First-principles data

Crystal; Space group; Functional; Volume [Å³ per atom]
Ba3SnTe4; R3m; HSE; 42.7
RbW30Mo12Bi4; P4/mmm; r²SCAN; 17.9